Within DFT-PBEsol, the band of the antisymmetric N-C stretch of CH3 bonded to N (3 modes per cell) at the reacting site after the step La-O-H* + Hf(NMe2)4 → La-O-Hf(NMe2)3* + HNMe2 (earlier: LaCp3 binds at O-H and loses Cp as CpH, then H2O replaces the grafted group's Cp with OH, releasing CpH (twice)) on hydroxylated α-cristobalite SiO2(101) (single silanols, 4.9 OH/nm²) (1.6 nm² per periodic cell) (remark: not checked against measurements; another conformer than in r2SCAN+rVV10; other bonds also changed, which the equation doesn't show; the product may have lower forms) is found to have an IR band intensity per simulation cell (electric field along the surface normal) of 50 km/mol.